Computed values

Calculations on a neutral vacant Ti site (VTi) (6-fold site) in Ti₅Ga₃ (No. 15) (32-atom host supercell, Ga-rich regime) with PBEsol (remark: doubtful: it relaxed to a cell whose proportions differ from the given one's by over 8%) yield a formation energy of 1.77 eV.

With r2SCAN, we obtain for a neutral Mo antisite on the Al site (MoAl) (4-fold site) in MoCu₂Al₆ (No. 164) (pure-element reservoirs, 36-atom supercell) (remark: doubtful: the cell's symmetry or starting geometry may have kept it from a lower structure) a formation energy of 2.22 eV.

Calculations on the neutral O self-interstitial (Oᵢ) in double perovskite La₂MnNiO₆ (No. 14) (pure-element reservoirs, 40-atom supercell) with r2SCAN+rVV10 (remark: doubtful: the cells may differ in a second way, such as a distortion that only some of them made, so their differences needn't come from the stated change) yield a formation energy of 2.08 eV.

With HSE06, we obtain for the neutral Si self-interstitial (Siᵢ) in SnSi₄ (No. 8) (30-atom host supercell, Sn-rich regime) (remark: doubtful: it includes the strain energy of another functional's geometry) a formation energy of 3.31 eV.